crystal  space group  functional  net magnetization [T]  Fermi-level spin polarization [%]
BaPdGaAl  R3m  DFT (r2SCAN)  0.076  33
BaEuPBr  R3m  r²SCAN+rVV10  0.63  89
RhPd8Pt2  C2/m  DFT (r2SCAN)  0.40  -49
Ac$_2$CuRuO$_6$ (actinium copper ruthenium oxide)  No. 87  DFT (r2SCAN)  0.27  -100